DFT results

| Crystal | Space group | Case | Theory | Result |
|---|---|---|---|---|
| MgCd15O16 | Im-3m | - | HSE06 | theoretical band-gap energy 0.97 eV |
| monoclinic Cu₂In₂Te₃S | C2, monoclinic | C interstitial (Cᵢ) | the study of a defect (r²SCAN+rVV10, against HSE06's band edges) | formation energy of the defect with the Fermi level at mid-gap, under growth conditions that favour it 4.14 eV; formation energy of the interstitial with the Fermi level at midgap, referenced to the pure element 4.14 eV |